Q: What does DFT (PBEsol) give for CaMnFeP2 (I-4m2)?
A: The volume is 14.2 Å³/atom.

Q: What does DFT (PBE) give for VCr2Sn (Ama2)?
A: The volume is 14.8 Å³/atom.